Computed values

| formula | space group | theory | formation energy [eV/atom] |
|---|---|---|---|
| monoclinic Al1 Pd6 Y2 | C2/m, No. 12 | r2SCAN meta-GGA | -0.9 |